First-principles data

When tetragonal AgCuAl (I4mm, #107) is calculated with AM05, the electronic DOS in a window of about ±0.4 eV centered on the Fermi energy is 0.238 states/eV per atom.
When Ni4GaGeAl2 (P4/mmm) (1 + 1 superlattice) is calculated with MACE-MPA-0 (machine-learned potential) (remark: doubtful: it relaxed to a cell whose proportions differ from the given one's by over 8%), the ΔH_f is -0.44 eV/atom.
We ran r2SCAN+D3(BJ) on orthorhombic WSiGe (Cmme, #67) (m/n superlattice, m = 2, n = 2) and found that its V/N is 14.0 A^3/atom.
When zinc-blende Si0.5Ge0.5 is calculated with MACE-MPA-0 (machine-learned potential), the ΔH_f is 0.03 eV/atom.
When an ultrathin sheet of GaTe is calculated with PBE+D3(BJ), the unit-cell parameter a is 4.072 Å, the average nearest-neighbour interatomic distance is 2.561 Å and the z_max − z_min of the atomic positions is 5.016 Å.
We ran PET-OMat-S (machine-learned potential) on MoWN2 (P3m1) (4 + 4 superlattice) and found that its ΔH_f is -0.39 eV/atom.
When tetragonal RbLiS (P4/nmm, #129) is calculated with PBEsol, the m_e* is 0.31 m_e.
We ran LDA on an ultrathin sheet of PbGeSe2Te (remark: doubtful) and found that its E_vac − E_F is 5.96 eV.
When As2FeGaO6 (R3m) is calculated with LDA (remark: not the ground state), the magnetic moment is 0.50 Bohr magnetons per atom.
We ran r2SCAN on cubic SrF2 and found that its calculated energy gap is 7.36 eV.
We ran SevenNet-l3i5 (machine-learned potential) on orthorhombic HfNbVTiSi8 (Amm2, #38) (m/n superlattice, m = 2, n = 2) and found that its bulk elastic modulus is 158 GPa.
When a sheet of SnBiSbTe4 (two layers, parallel, Te over a deeper Te) is calculated with HSE06@PBE (remark: doubtful), the ionization potential (IP) is 4.85 eV.
We ran PET-OMAD-S+D3(BJ) (machine-learned potential) on a sheet of MoSe2 (two layers, parallel, Se over Se) and found that its bilayer binding energy is 0.580 J m⁻².
When monoclinic Ag2CuSn (Pm, #6) is calculated with PBE, the electronic DOS in a window of about ±0.4 eV centered on the Fermi energy is 0.262 states/eV per atom.
We ran PBEsol on tetragonal CsAlF4 (I-4m2, #119) and found that its hole eff. mass (directional harmonic avg.) is 5.029 m_e.
When trigonal ordered Sn0.25Si0.75 (P3m1, #156) is calculated with PBEsol, the unit-cell parameter a is 4.015 Å, the lattice constant c is 6.666 Å, the crystal density is 3.622 g/cc, the average nearest-neighbour interatomic distance is 2.416 Å and the Sn–neighbour distance averaged over the 4 closest atoms is 2.542 Å.